Computed values

PBE gives trigonal CdZn5S6 (space group P3m1, No. 156) ((0001) biaxial strain, ε∥ = +3%, ε⊥ = 0) a mean NN distance of 2.398 Å, a minimum first-shell coordination distance d_min of Cd of 2.536 Å and a longest Cd bond length in the first coordination shell of 2.588 Å. r2SCAN predicts that rhombohedral SnCdSSe (space group R3m, No. 160) (same cell size and shape as SnGeSSe) has a mean NN distance of 2.727 Å and an average nearest-neighbor distance at the 6-coordinate Cd site of 2.847 Å. PBEsol gives monoclinic Ag2Sb2S3Te3 (space group Cm, No. 8) (same cell size and shape as Ag2P2S3Te3) a mean NN distance of 2.551 Å and a d_avg (Sb site to first-shell neighbours) of 2.402 Å. PBEsol predicts that an isolated sheet of HfTe5 has a mean NN distance of 2.879 Å, a vertical distance between the top and bottom atoms of 5.108 Å, a unit cell dimension a of 3.952 Å, a unit-cell parameter b of 13.65 Å and an average nearest-neighbor distance at the 8-coordinate Hf site of 2.930 Å. r2SCAN gives a sheet of WHfTe4 a mean NN distance of 2.786 Å, a vertical distance between the top and bottom atoms of 3.625 Å, a unit cell dimension a of 3.763 Å, a unit-cell parameter b of 6.498 Å and an average nearest-neighbor distance at the 8-coordinate Hf site of 3.071 Å. PBEsol gives MoHfC2 (space group P-3m1) (on the lattice of MoCrC2) a mean NN distance of 2.085 Å and an average nearest-neighbor distance at the 6-coordinate Hf site of 2.173 Å. PBE gives orthorhombic CdZn11 (space group Pmm2, No. 25) ((100) biaxial strain, ε∥ = +1%, ε⊥ = 0) a mean NN distance of 2.768 Å, a minimum first-shell coordination distance d_min of Cd of 2.792 Å and a longest Cd bond length in the first coordination shell of 3.013 Å. rev-vdW-DF2 predicts that monoclinic MnCl2 (space group C2/m, No. 12) (strained +1.5% in shear between [010] and [100]) has a mean NN distance of 2.514 Å, a minimum first-shell coordination distance d_min of Cl of 2.514 Å and a longest Cl bond length in the first coordination shell of 2.530 Å. PBEsol predicts that monoclinic ordered Zr0.25Ti0.75O2 (space group Pm, No. 6) (under uniaxial strain of +2% in the [100] direction, other dimensions fixed) has a mean NN distance of 1.865 Å, a minimum first-shell coordination distance d_min of Zr of 1.945 Å and a longest Zr bond length in the first coordination shell of 2.157 Å. r2SCAN gives monoclinic HfZrSi3Ge (space group Cm, No. 8) (same cell size and shape as HfTiSi3Ge) a mean NN distance of 2.532 Å and an average nearest-neighbor distance at the 10-coordinate Zr site of 2.756 Å. PBE gives monoclinic In6Al2N7As (space group Cm, No. 8) (strained +2.25% in shear between [001] and [010]) a mean NN distance of 2.098 Å, a minimum first-shell coordination distance d_min of As of 2.499 Å and a longest As bond length in the first coordination shell of 2.569 Å. r2SCAN predicts that HfZr2N3 (space group C2/m) (-3% uniaxial strain along [001], other dimensions held) has a mean NN distance of 2.232 Å, a minimum first-shell coordination distance d_min of Zr of 2.236 Å and a longest Zr bond length in the first coordination shell of 2.326 Å.